DFT results

With r2SCAN on HSE06 geometries, we obtain for substitutional Ca on the Si site (Ca_{Si}) in 4H-SiC (4H polytype, charge -1, spin 1/2, on the quasi-cubic site of Si, about Cs symmetry, nucleus: Si with 4 C at 1.86 to 1.90 Å, 1.86 Å from the atom with the most spin, mean of 3 alike) (remark: the isotropic part lacks core polarization) an isotropic HFCC of ²⁹Si of 25.7 MHz and an anisotropic ²⁹Si hyperfine constant b (A∥ = a + 2b) of 0.52 MHz.
With r2SCAN on HSE06 geometries, we obtain for an Au–Te defect pair (Au_{Si}–Te_{Si}) in diamond cubic Si (charge +1, spin 1, about C3v symmetry, nucleus: Si with 4 Si at 2.35 to 2.36 Å, 7.71 Å from the atom with the most spin, mean of 6 alike) (remark: the ground state is unsure; the isotropic part lacks core polarization) an isotropic HFCC of ²⁹Si of -4.43 MHz and an anisotropic ²⁹Si hyperfine constant b (A∥ = a + 2b) of -1.11 MHz.
With PBEsol on HSE06 geometries, we obtain for substitutional Ir on the Si site (Ir_{Si}) in beta-Si3N4 (charge -1, spin 1, about Cs symmetry, nucleus: Si with 4 N at 1.66 to 1.73 Å, 3.17 Å from the atom with the most spin) (remark: the ground state is unsure; the isotropic part lacks core polarization) an isotropic HFCC of ²⁹Si of -3.41 MHz and an anisotropic ²⁹Si hyperfine constant b (A∥ = a + 2b) of 0.72 MHz.
With HSE06, we obtain for a N–O defect pair (N_{O}–O_{N}) in sinoite (Si2N2O) (charge -1, spin 1/2, about C1 symmetry, nucleus: Si with 1 O at 1.61 Å and 2 N at 1.75 Å, with the most spin) (remark: this charge is never the stable one; the isotropic part lacks core polarization) an isotropic HFCC of ²⁹Si of -955 MHz and an anisotropic ²⁹Si hyperfine constant b (A∥ = a + 2b) of -60.0 MHz.